{"compound": "ordered Hg0.125Cd0.375Zn0.5Te", "space_group": "R3m", "system": "under +3.6% shear between [0001] and [1-100]", "method": "DD-r2SCANH", "calculated band gap [eV]": 1.22}